compound; space group; method; remark; result; expt.
rhombohedral ordered Mg0.8Zn0.2Se; R3m; r²SCAN; -; "r2SCAN Boltzmann-transport lattice thermal conductivity κl along the best-conducting direction at 300 K 15.36 W/m·K; κL(isotopically pure)/κL(natural) − 1 (r2SCAN, 300 K) 6.9 %"; -
BaCuScS3; Cmcm; perturbation theory (r²SCAN); -; ε∞ (AMSET input) 6.9; -
perovskite CrScO3; -; Boltzmann equation in r²SCAN; without scattering by spins; "ratio of maximum to minimum directional lattice thermal conductivity at 300 K from the Boltzmann transport equation with the r2SCAN functional 1.33; 300 K lattice thermal conductivity (LTC) in the lowest-κ direction from r2SCAN Boltzmann transport calculations 5.38 W/m·K; average κL (r2SCAN, 300 K) 6.2 W/m·K"; -
YScO3; Pnma; r²SCAN; -; "κph,a (300 K, r2SCAN BTE) 3.59 W/m·K; phonon thermal conductivity along b at 300 K from r²SCAN Boltzmann transport calculations 3.33 W/m·K; phonon thermal conductivity along the c axis at 300 K from r2SCAN Boltzmann transport calculations 3.52 W/m·K; phonon MFP at 50% of cumulative κL at 300 K from the Boltzmann transport equation with r2SCAN 28.9 nm; mean κ_lat at 300 K with no phonon–isotope scattering (r2SCAN phonon BTE) 3.49 W/m·K; relative weight of four-phonon processes in the scattering of heat-conducting phonons at 300 K (r2SCAN Boltzmann transport) 18.1 %"; YScO3 (cubic sesquioxide, Ia-3): thermal conductivity 4.1 W/(m K) (single crystal, undoped)